Calculations on the monoclinic BiSb3SeTe5 (010) surface in Cm (6.4 Å thick) with r2SCAN+D3(BJ) (remark: doubtful: it includes the strain energy of another functional's geometry) yield a surface energy per unit area of 0.5 J/m². Calculations on the rutile vanadium(IV) oxide (100) surface (9.1 Å thick) with PBEsol yield a surface energy per unit area of 0.7 J/m². Calculations on the tetragonal CeFe2Si2 (101) surface in I4/mmm (10.9 Å thick) with LDA (remark: doubtful) yield a surface energy per unit area of 2.6 J/m². With PET-MAD-S 1.6 (machine-learned potential), we obtain for the cubic AuIn2 (111) surface in Fm-3m (15.5 Å thick) a surface energy per unit area of 0.6 J/m². Calculations on the (010) surface of Nb2AsP in Pc (9.6 Å film) with PBE (remark: doubtful: it includes the strain energy of another functional's geometry) yield a surface energy per unit area of 1.8 J/m². Calculations on the orthorhombic Cd2ZnTe3 (100) surface in Imm2 (8.9 Å thick) with SevenNet-0 (machine-learned potential) yield a surface energy per unit area of 0.2 J/m². Calculations on the hcp ruthenium metal (0001) surface (12.9 Å thick) with PBE yield a surface energy per unit area of 2.6 J/m². Calculations on the orthorhombic AgPAsI (110) surface in Pmm2 (5.5 Å thick) with LDA (remark: doubtful: it includes the strain energy of another functional's geometry) yield a surface energy per unit area of 0.2 J/m². Calculations on the trigonal InGaSb2 (11-20) surface in P3m1 (9.1 Å thick) with PBE yield a surface energy per unit area of 0.3 J/m². With LDA, we obtain for the trirutile-type magnesium ditantalate (001) surface (4.6 Å thick) (remark: doubtful: it includes the strain energy of another functional's geometry) a surface energy per unit area of 3.2 J/m². With WC, we obtain for the trigonal Ru2Ir (0001) surface in P-3m1 (13.2 Å thick) (remark: doubtful: it includes the strain energy of another functional's geometry) a surface energy per unit area of 3.2 J/m². With LDA, we obtain for the orthorhombic MoGeSi (100) surface in Pmn21 (6.8 Å thick) (remark: doubtful: it includes the strain energy of another functional's geometry) a surface energy per unit area of 2.4 J/m². With PBEsol, we obtain for the tetragonal AgCuIn4 (100) surface in I422 (10.2 Å thick) a surface energy per unit area of 0.7 J/m². Calculations on the (110) surface of B2 RhAl in Pm-3m (10.6 Å film) with PET-OMAD-S (machine-learned potential) yield a surface energy per unit area of 1.9 J/m². With PET-OMat-S (machine-learned potential), we obtain for the B2 SiCo (110) surface (17.7 Å thick) a surface energy per unit area of 0.8 J/m². With PBE, we obtain for a (001) slab of tetragonal tungsten digermanide (WGe2) in I4/mmm (16.4 Å thick) a surface energy per unit area of 1.5 J/m². With LDA, we obtain for the chalcopyrite copper aluminium diselenide (110) surface in I-42d (5.9 Å thick) (remark: doubtful: it includes the strain energy of another functional's geometry) a surface energy per unit area of 0.5 J/m². With PET-MAD-S 1.6 (machine-learned potential), we obtain for the tetragonal In3P2As (100) surface in I4/mmm (3.9 Å thick) a surface energy per unit area of 0.5 J/m². Calculations on the (001) surface of Ni2Cu3 in C2/m (3.9 Å film) with EAM (force field) yield a surface energy per unit area of 2.9 J/m². With PBE, we obtain for the (100) surface of rutile WO2 in P42/mnm (10.0 Å film) a surface energy per unit area of 1.5 J/m². With MACE-MPA-0 (machine-learned potential), we obtain for the trigonal tellurium (0001) surface in P3221 (13.9 Å thick) (remark: doubtful) a surface energy per unit area of 0.3 J/m². With PET-OMAD-S (machine-learned potential), we obtain for a (010) slab of orthorhombic diruthenium phosphide (Ru2P) in Pnma (3.8 Å thick) a surface energy per unit area of 2.4 J/m². Calculations on the (101) surface of L10 MnGa in P4/mmm (13.1 Å film) with PBE yield a surface energy per unit area of 1.3 J/m². Calculations on the (100) surface of InGaSTe in Pmn21 (6.1 Å film) with LDA (remark: doubtful: it includes the strain energy of another functional's geometry) yield a surface energy per unit area of 0.6 J/m². With PBE, we obtain for the monoclinic GaAlN2 (010) surface in Cm (7.9 Å thick) a surface energy per unit area of 1.9 J/m². With PBE+D3(BJ), we obtain for the orthorhombic CuAlH4 (100) surface in Cmmm (5.9 Å thick) (remark: doubtful: it includes the strain energy of another functional's geometry) a surface energy per unit area of 1.1 J/m². Calculations on the tetragonal FeCo2Pd (110) surface in P4mm (5.6 Å thick) with PET-OMat-S (machine-learned potential) yield a surface energy per unit area of 2.1 J/m². Calculations on the (10-10) surface of Hf2CN in R-3m (4.6 Å film) with PET-OMAD-S (machine-learned potential) yield a surface energy per unit area of 3.5 J/m². With PBEsol, we obtain for the (010) surface of Fe2Co2PtNi in Amm2 (5.5 Å film) a surface energy per unit area of 2.7 J/m². Calculations on the hexagonal HfZr (11-20) surface in P-6m2 (4.8 Å thick) with AM05 yield a surface energy per unit area of 2.0 J/m². Calculations on the (11-20) surface of Ga3As2Sb in P3m1 (4.1 Å film) with PBE (remark: doubtful: it includes the strain energy of another functional's geometry) yield a surface energy per unit area of 0.4 J/m². With MACE-MPA-0 (machine-learned potential), we obtain for the (11-20) surface of wurtzite GaAs in P63mc (4.0 Å film) a surface energy per unit area of 0.5 J/m². Experimentally, GaAs (F-43m) has a surface energy of 0.87 J/m² ((110) face, fracture energy, fracture experiments).